We ran r²SCAN on Sc at the Σ9 (221)[11̄0] symmetric tilt grain boundary in fcc Cu (substitutional at Cu site, 1.3 solute atoms/nm²) and found that its shortest scandium-copper distance is 2.47 Å, its q_Bader(Sc solute) is 1.58 e and its grain boundary expansion relative to the clean boundary, measured along the boundary normal is 0.06 Å.